We ran HISS on an O vacancy with added N near the interface of amorphous Al2O3 on amorphous InGa3Zn2O8 (0.3 Å into the amorphous InGa3Zn2O8 from interface 1) (remark: one site in one model; a nearby site is lower; a lower state of another sort isn't counted; includes a wider rearrangement of the stack; the same calculation in HSE06 missed its lab check) and found that its (+4/+3) charge transition level above the a-InGa₃Zn₂O₈ VBM is 1.86 eV and its (+3/+2) charge transition level above the a-InGa₃Zn₂O₈ VBM is 2.27 eV.